Simulation summary

When Ge2STe (Pm) (+0.8% biaxial strain in the (100) plane) is calculated with PET-OMat-S (machine-learned potential), the energy relative to the unstrained cell is 0.416 meV/atom and the mean in-plane stress, positive in tension is 0.306 GPa.
We ran DFT (PBEsol) on ordered Sn₁.₅Ge₁.₅N₄ (R3, #146) (under biaxial strain of -2.4% in the (0001) plane) and found that its energy relative to the unstrained cell is 11.94 meV/atom and its mean in-plane stress, positive in tension is -5.807 GPa.
We ran r2SCAN meta-GGA on La₂YAlO₆ (C2/m, #12) (constrained to the La₂ScAlO₆ lattice) and found that its hole mass (harmonic mean over directions) is 1.361 m_e.
When MgGeSi₂O₇ (C2, #5) (constrained to the MgSnSi₂O₇ lattice) is calculated with r²SCAN+D3(BJ), the theoretical smallest direct gap is 3.914 eV.
We ran PBE+D3 on Ga₄Al₄P₇As (P3m1, #156) (+1% strain along the [0001] axis, no transverse cell relaxation) and found that its theoretical band gap is 1.13 eV.
We ran DFT (PBE) on Sn2GeSi (P3m1) (+0.75% biaxial strain in the (0001) plane) and found that its lowest optical phonon at the zone centre (negative if imaginary) is 38.34 cm⁻¹.
When AlInGa₂Zn₂O₈ (Pm, #6) ([100] axis strained uniaxially by -0.5%) is calculated with DFT (PBEsol), the electron effective mass is 0.22 m_e.
When ordered Ge₀.₇₅Si₁.₂₅C (Pm, #6) (under biaxial strain of -0.8% in the (100) plane) is calculated with PET-OMAD-S (machine-learned potential), the energy relative to the unstrained cell is 1.081 meV/atom and the mean in-plane stress, positive in tension is -1.676 GPa.
When a sheet of MoSeTe (+3.6% biaxial strain in its plane) is calculated with r2SCAN meta-GGA, the electron effective mass is 0.46 m_e.
When ordered Hf₀.₇₅Zr₀.₂₅O₂ (P4̄2m, #111) (under biaxial strain of -1% in the (001) plane) is calculated with DFT (PBE), the theoretical smallest direct gap is 4.605 eV.
We ran RPBE on TlYS2 (R-3m) and found that its electron effective mass is 1.06 m_e.
When RuAg (P-6m2) is calculated with DFT (PBEsol) (remark: doubtful), the magnetic moment is 0.20 μB/atom.